crystal; symmetry; system; method; remark; result
CdPb4S3Se2; No. 107; -; optB88-vdW; -; formation enthalpy -0.68 eV/atom
LaIBr2; Cmc21; -1% uniaxial strain along [100]; HSE06+D3(BJ); -; "theoretical direct band gap 3.542 eV; strain energy E_s 0.529 meV atom⁻¹; uniaxial stress σ (positive in tension) -0.522 GPa"
Sc2SbAsO6; R3m; -; r2SCAN meta-GGA; -; static dielectric constant ε_0 10.6
CuPtAsS2; No. 36; -; HSE06 hybrid DFT; doubtful; theoretical direct band gap 1.207 eV
RuAsSe; No. 14; -; CAM-B3LYP; -; theoretical bandgap energy 3.83 eV
TaV2C2; Immm; -; r2SCAN meta-GGA; -; DOS near E_F (about ±0.2 eV) 0.455 states/eV per atom
HfCuSi2; P4/nmm; -2.4% biaxial strain in the (001) plane; MGGAC; -; DOS near E_F (about ±0.2 eV) 0.330 states/eV per atom
HfTiZrN3; No. 44; -; DFT (PBEsol); -; electrical resistivity at 300 K 19.2 uOhm cm